Crystal & Symmetry & Case & Method & Remark & Result \\
\hline
La$_2$SeF$_2$Cl$_2$ & R$\bar{3}$m & uniaxial ε_[1$\bar{1}$00] = +2.4%, ε$_⊥$ = 0 & rVV10 & - & min. optical phonon freq. at Γ (imag. as negative) 51.56 cm^-1 \\
Co$_2$LuLaSi$_2$ & Imma & -2.4% strain applied along the [100] axis & PBEsol & - & min. optical phonon freq. at Γ (imag. as negative) 88.34 cm^-1 \\
SiSSe & C2/m & -4.5% biaxial strain in the (001) plane, other dimensions held & HSE06+D3 & - & min. optical phonon freq. at Γ (imag. as negative) 56.62 cm^-1 \\
TaMg$_5$O$_6$ & C2/m & - & PBEsol & doubtful: a missing or small moment may come from starting with too little spin, or none & min. optical phonon freq. at Γ (imag. as negative) 168.5 cm^-1 \\
Sc$_2$CdO & R3m & - & PBEsol & - & min. optical phonon freq. at Γ (imag. as negative) 84.57 cm^-1; e-ph resistivity at 300 K (I ∥ ab) 37.40 μΩ-cm; 300 K lattice-scattering resistivity along c 176.6 μΩ-cm; electron-phonon mass enhancement parameter λ 0.440; electron MFP at 300 K 3.856 nm \\
Ga$_2$In$_5$P$_5$As$_2$ & R3m & - & PBEsol & - & min. optical phonon freq. at Γ (imag. as negative) 29.44 cm^-1 \\
Pt7Pd & Fm-3m & - & GFN1-xTB (tight binding) & - & min. optical phonon freq. at Γ (imag. as negative) 81.07 cm^-1 \\
Al$_6$Cu$_2$RhPt$_3$ & I4mm & ε$_{biax}$ = +2% in the (001) plane & PET-OMat-S (machine-learned potential) & - & min. optical phonon freq. at Γ (imag. as negative) 21.95 cm^-1 \\